With MS0, we obtain for Cr3Si-type Mo3Al a density of states N(E) averaged over approximately E_F ± 0.4 eV of 0.434 states/eV per atom.
With rMS-RPBEl, we obtain for Cr at the Fe position in Fe2PtPdSi2 [P4mm] (1/8 substitution) a density of states N(E) averaged over approximately E_F ± 0.4 eV of 0.524 states/eV per atom, a spin polarization around the Fermi energy of -54.59 %, a net magnetic moment of the simulation cell (spin only) of 16.79 μ_B and a maximum local spin moment of 2.588 μ_B.
With AM05, we obtain for neutral antisite Nb on the Rh sublattice in Nb2Mn3Rh [P63/mmc] (calculated in a cell of 36 atoms) a density of states N(E) averaged over approximately E_F ± 0.4 eV of 1.179 states/eV per atom.
With HSE06, we obtain for Sn at the Ge position in Zr4RhGe [I422] (1/4 substitution) a density of states N(E) averaged over approximately E_F ± 0.4 eV of 0.757 states/eV per atom.
Calculations on a neutral missing In atom in BaPt4In [F-43m] (calculated in a cell of 24 atoms) with PBEsol yield a density of states N(E) averaged over approximately E_F ± 0.4 eV of 0.429 states/eV per atom.
With r2SCAN, we obtain for neutral antisite Sb on the Pd sublattice (next to 3 Mg, 7 Pd and 2 Sb) in MgPd4Sb [C2/m] (calculated in a cell of 36 atoms) a density of states N(E) averaged over approximately E_F ± 0.4 eV of 0.360 states/eV per atom.
Calculations on MgCuAs [P3m1] with r2SCAN (remark: doubtful: the average over energy may be far from the value at the Fermi level itself, and can even change the other way) yield a density of states N(E) averaged over approximately E_F ± 0.4 eV of 0.130 states/eV per atom.
Calculations on Au at the Al position in Ti3AlC [C2/m] (1/7 substitution) with LDA yield a density of states N(E) averaged over approximately E_F ± 0.4 eV of 0.682 states/eV per atom.
With HSE06, we obtain for the neutral C interstitial in Co3Ni4Al7 [Pm] (calculated in a cell of 28 atoms) a density of states N(E) averaged over approximately E_F ± 0.4 eV of 0.286 states/eV per atom.
Calculations on Pd11PtAl4 [Amm2] with WC yield a density of states N(E) averaged over approximately E_F ± 0.4 eV of 0.619 states/eV per atom.
Calculations on Li substituting for Cu in Pt7Cu2 [P-31m] (1 in 6) with PBEsol yield a density of states N(E) averaged over approximately E_F ± 0.4 eV of 1.038 states/eV per atom.
Calculations on Mn at the Ge position in L21 FeCo2Ge (1/8 substitution) with PBEsol yield a density of states N(E) averaged over approximately E_F ± 0.4 eV of 0.993 states/eV per atom, a spin polarization around the Fermi energy of -58.30 %, a net magnetic moment of the simulation cell (spin only) of 46.36 μ_B and a maximum local spin moment of 3.140 μ_B.
Calculations on Ga at the In position in Mg6RhIn2 [P31m] (1/12 substitution) with HSE06 (remark: doubtful) yield a density of states N(E) averaged over approximately E_F ± 0.4 eV of 0.321 states/eV per atom.
Calculations on Ti4N3 [I4/mmm] with HSEsol yield a density of states N(E) averaged over approximately E_F ± 0.4 eV of 0.386 states/eV per atom.
Calculations on Zr4ZnGa [I422] with HSE06 yield a density of states N(E) averaged over approximately E_F ± 0.4 eV of 0.680 states/eV per atom.
With mBEEF, we obtain for Cu substituting for Ru in Nb6RuIn [Pm-3] (1 in 4) a density of states N(E) averaged over approximately E_F ± 0.4 eV of 0.872 states/eV per atom.
With SG4, we obtain for ZrTi5NbN7 [Cm] a density of states N(E) averaged over approximately E_F ± 0.4 eV of 0.424 states/eV per atom.
Calculations on La2ScPd4Si3 [C222] with HSE06 yield a density of states N(E) averaged over approximately E_F ± 0.4 eV of 0.481 states/eV per atom.
Calculations on Nb at the Mo position in A15 Mo3Pt [Pm-3n] (1/24 substitution) with rMS-RPBEl yield a density of states N(E) averaged over approximately E_F ± 0.4 eV of 0.986 states/eV per atom.
With SCAN+rVV10, we obtain for Zr3TiRh4 [P4/mmm] a density of states N(E) averaged over approximately E_F ± 0.4 eV of 0.976 states/eV per atom.
Calculations on BaMoO3 [R-3m] with PBEsol yield a density of states N(E) averaged over approximately E_F ± 0.4 eV of 0.413 states/eV per atom, a spin polarization around the Fermi energy of 29.63 % and a maximum local spin moment of 0.521 μ_B.
With PBEsol, we obtain for a neutral Al-on-Sc antisite in ScTiAl6 [P4/mmm] (32-atom cell) a density of states N(E) averaged over approximately E_F ± 0.4 eV of 0.439 states/eV per atom.
With r2SCAN, we obtain for a neutral missing Ni atom in NiAl7 [Fm-3m] (calculated in a cell of 64 atoms) (remark: doubtful) a density of states N(E) averaged over approximately E_F ± 0.4 eV of 0.428 states/eV per atom.
With v2-sregTM, we obtain for LiMn2Rh3 [P4/mmm] a density of states N(E) averaged over approximately E_F ± 0.4 eV of 0.866 states/eV per atom, a spin polarization around the Fermi energy of 55.64 % and a maximum local spin moment of 3.359 μ_B.
Calculations on BaCaAu10 [Pmmm] with r2SCAN yield a density of states N(E) averaged over approximately E_F ± 0.4 eV of 0.346 states/eV per atom.
Calculations on Cu substituting for Ir in Ti6IrPd [Pm-3] (1 in 4) with SG4 yield a density of states N(E) averaged over approximately E_F ± 0.4 eV of 1.323 states/eV per atom.
Calculations on Ba2Pd4CuSn3 [P-4m2] with GAM yield a density of states N(E) averaged over approximately E_F ± 0.4 eV of 0.590 states/eV per atom.
Calculations on a neutral missing Nb atom in niobium indium carbide MAX phase (calculated in a cell of 32 atoms) with r²SCAN+rVV10 yield a density of states N(E) averaged over approximately E_F ± 0.4 eV of 0.416 states/eV per atom.
With r2SCAN, we obtain for a neutral Pd vacancy (14-fold site) in CaPd4Ga2Al [R-3m] (32-atom cell) a density of states N(E) averaged over approximately E_F ± 0.4 eV of 0.347 states/eV per atom.
Calculations on a neutral missing In atom in ScCuIn [P63/mmc] (calculated in a cell of 36 atoms) with r²SCAN+SOC yield a density of states N(E) averaged over approximately E_F ± 0.4 eV of 0.597 states/eV per atom.
Calculations on L12 TiAl3 [Pm-3m] with WC yield a density of states N(E) averaged over approximately E_F ± 0.4 eV of 0.567 states/eV per atom.
With PBEsol, we obtain for a neutral missing Mg atom (site 3 of 3) in SrMg6Sn2 [P4/mmm] (calculated in a cell of 36 atoms) a density of states N(E) averaged over approximately E_F ± 0.4 eV of 0.364 states/eV per atom.